First-principles data

Crystal; Symmetry; System; Functional; Remark; Result
CoPtNi2; I-4m2; (100) surface, 3.6 Å film; hybrid DFT (HSE06); -; work function 4.71 eV
trigonal Al₂GaN₃; P31m, No. 157; (10-10) surface, 14.1 Å thick film; hybrid DFT (HSE06); doubtful: it includes the strain energy of another functional's geometry; surface energy 2.16 J/m2
cubic CdF₆NiRb₂; Fm-3m, No. 225; neutral Cd-on-Ni antisite, 40-site supercell; DFT (r2SCAN); not the ground state; "computed widest gap near the Fermi level 2.924 eV; computed gap between filled and empty levels 2.924 eV"
FePt4Pd4; I4/mmm; (110) surface, 11.6 Å film; DFT-LDA; -; computed band gap 0.00 eV